First-principles data

optB88-vdW//rev-vdW-DF2 gives the reaction Ir(EtCp)(chd)* + O* → Ir(EtCp)* + cyclo[CH(O)CHCH2CH2CHCH]* on Ir(111) precovered with 7.4 O per nm² (1.61 nm² cell, chd: 1,3-cyclohexadiene) (remark: the same calculation in rev-vdW-DF2 missed its lab check on clean surfaces' barriers; includes a transfer of charge that depends on the cell, and is probably overstated; an adsorbed state may be short-lived; DFT didn't follow the whole path) an energy barrier measured from the isolated adsorbed reactants of 1.32 eV.